We ran HSE06 hybrid DFT on MoVFeO₇ (space group P1̄) and found that its calculated least direct gap is 3.79 eV, its density is 3.63 g/cm³ and its energy above competing phases is -9 meV/atom.
When MgZn2Te3 (space group Cc) is calculated with the study of doping limits (r2SCAN, against HSE06's band edges), the n-type doping limit below the conduction-band bottom is 0.38 eV, the p-type doping limit above the valence-band top is -0.23 eV and the lower doping limit is -0.23 eV.
When SnTi₃O₇ (space group P2₁) is calculated with r2SCAN meta-GGA, the net moment is 0.0 μB per atom.
When Ge₅Te₆(201̄) surface (space group C2/m) is calculated with r2SCAN meta-GGA, the surface energy is 0.2 J/m².